First-principles data

LDA gives ruthenium cobalt silicide (RuCo₃Si₈) (space group R3̄m, No. 166) (4 GPa) a density of states within about 0.4 eV of the Fermi level of 0.335 states/eV per atom.